compound	system	theory	remark	result
θ-phase TaN(0001) capped by one monolayer of NH in the next N positions	reaction N-H* + SiMe3(NMe2) → N-SiMe3* + HNMe2 (SiMe3(NMe2) = (dimethylamino)trimethylsilane), 0.89 nm² supercell	optB88-vdW//r2SCAN+rVV10	r2SCAN+rVV10 missed its lab check on barriers; a structure isn't fully relaxed; its electronic state is in doubt	E_a from the adsorbed state 2.88 eV; E_TS − E(separated reactants) 2.11 eV
bare (100) face of TiN	reaction RuCpEt(CO)2 → Ru(C5H5)Et(CO)* + CO* (RuCpEt(CO)2 = dicarbonyl(cyclopentadienyl)(ethyl)ruthenium) at a full inhibitor layer of bis(dimethylamino)dimethylsilane (bound by SiMe2(NMe2)2 → SiC4H12N* + C2H6N*; 1.1 per nm²), less one molecule per cell,, 1.78 nm² supercell	r2SCAN+rVV10	not checked against measurements; other bonds change too	reaction energy from the separated reactants to the adsorbed products -1.08 eV
Si0.5Ge0.5(100)-2×1 surface with one hydrogen atom bonded to each end of every dimer	reaction Si-H* + MoF6 → Si-F* + MoHF5, 1.22 nm² supercell	r2SCAN+rVV10	not checked against measurements; one random arrangement of the alloy	reaction energy from the separated reactants to the adsorbed products -0.26 eV; reaction energy to the fully separated products, referenced to the separated reactants 0.27 eV; E_des of the gaseous product 0.53 eV
amorphous SiO2 with 4.1 OH per nm²	Co(CO)3(NO) adsorbed, 1.45 nm² cell	r2SCAN+rVV10	not checked against measurements; one patch of a glass that a learned potential made; the slab has a lower form	molecular E_ads, negative for exothermic adsorption -0.70 eV
amorphous Ta2O5 with 4.7 OH per nm²	H2O adsorbed on a full inhibitor layer of ethanol (bound by EtOH + OH* → C2H5O* + H2O; 4.7 per nm²), 1.27 nm² cell	HSE06-D3(BJ)//r2SCAN+rVV10	r2SCAN+rVV10 missed its lab check on layers' densities and losses; one patch of a glass that a learned potential made; the slab has a lower form	molecular E_ads, negative for exothermic adsorption -0.55 eV
clean (110) facet of W	AlCl3 adsorbed on a full inhibitor layer of aniline (bound by aniline → C6H6N* + ½ H2; 2.7 per nm²), 1.48 nm² supercell	rev-vdW-DF2//r2SCAN+rVV10	not checked against measurements	molecular E_ads, negative for exothermic adsorption -1.59 eV
amorphous HfO2 with 6.7 OH per nm²	reaction O-H* + SiCl4 → O-SiCl3* + HCl, 1.19 nm² cell, gas at 10 Pa	transition-state theory on optB88-vdW//r2SCAN+rVV10	r2SCAN+rVV10 missed its lab check on sticking probabilities; a lower path may exist; an adduct forms first, over the path's highest saddle; one patch of a glass that a learned potential made; the saddle may be that of another motion	Arrhenius activation energy of the reaction from the adsorbed state at 250 °C 0.61 eV; common logarithm of the forward reaction rate coefficient (per second, from the adsorbed state) at 250 °C 8.4; log10 of the backward rate constant (s⁻¹) at 250 °C 5.7; base-10 logarithm of the reactive sticking coefficient, 250 °C -3.0
bare Cu(111)	reaction [C5H7O2]* + Ru(chd)(CO)3 → [C5H7O2]Ru(chd)(CO)2* + CO (Ru(chd)(CO)3 = tricarbonyl(1,3-cyclohexadiene)ruthenium) at a full inhibitor layer of acetylacetone (enol) (bound by Hacac → C5H7O2* + ½ H2; 2.7 per nm²), 1.48 nm² cell	r2SCAN+rVV10	not checked against measurements; a structure isn't fully relaxed; from a constrained structure, not a true saddle	E_TS − E(separated reactants) 1.83 eV; E_a from the adsorbed state 2.19 eV
amorphous MoO3 with 4.1 OH/nm² (model of the native oxide on Mo)	reaction [C5H5N]* + Ru(tmm)(CO)3 → [C5H5N]Ru(tmm)(CO)2* + CO (Ru(tmm)(CO)3 = tricarbonyl(trimethylenemethane)ruthenium) at a full inhibitor layer of pyridine (bound by pyridine → C5H4N* + H*; 2.0 per nm²), 1.46 nm² supercell	r2SCAN+rVV10	not checked against measurements; a structure isn't fully relaxed; one patch of a glass that a learned potential made	reaction energy from the separated reactants to the adsorbed products 0.99 eV
β-Si3N4(0001) with 6.0 Cl and 6.0 NH per nm²	reaction Cl* + Hf(NMe2)4 → NMe2* + HfCl(NMe2)3 (Hf(NMe2)4 = tetrakis(dimethylamido)hafnium), 1.50 nm² cell, gas at 10 Pa	transition-state theory on ωB97M-V//r2SCAN+rVV10	r2SCAN+rVV10 missed its lab check on sticking probabilities	Arrhenius activation energy of the reaction from the adsorbed state at 250 °C 1.99 eV; common logarithm of the forward reaction rate coefficient (per second, from the adsorbed state) at 250 °C -10.5; log10 of the backward rate constant (s⁻¹) at 250 °C -18.0; base-10 logarithm of the reactive sticking coefficient, 250 °C -24.0
N-MoO2Br* on AlN(0001) (surface Al terminated by 75% NH2 and 25% NH3), formed by reaction of MoO2Br2 with N-H* and elimination of HBr	reaction MoO2Br* + H2 → MoHOBr(OH)*, 1.00 nm² supercell	rev-vdW-DF2//r2SCAN+rVV10	not checked against measurements; the polar slab has an unscreened field; the precursor's own reaction is doubtful; the reference surface relaxed to a lower form	E_TS − E(separated reactants) 1.48 eV; reaction energy from the separated reactants to the adsorbed products 0.84 eV
clean (0001) facet of Ru	reaction Ru(tmm)(CO)3 → C7H5O3Ru* + H* (by C-H scission; Ru(tmm)(CO)3 = tricarbonyl(trimethylenemethane)ruthenium) at a full inhibitor layer of butyltrihydroxysilane (bound by Si(nBu)(OH)3 → SiC4H11O3* + ½ H2; 5.1 per nm²), less one molecule per cell,, lateral cell area 1.57 nm², under 10 Pa of gas	transition-state theory on rev-vdW-DF2//r2SCAN+rVV10	not checked against measurements; an unconfirmed saddle; the reference layer relaxed to a lower form; with estimated vibrations	Arrhenius activation energy of the reaction from the adsorbed state at 250 °C 1.46 eV; common logarithm of the forward reaction rate coefficient (per second, from the adsorbed state) at 250 °C -1.6; log10 of the backward rate constant (s⁻¹) at 250 °C 7.4; base-10 logarithm of the reactive sticking coefficient, 250 °C -15.8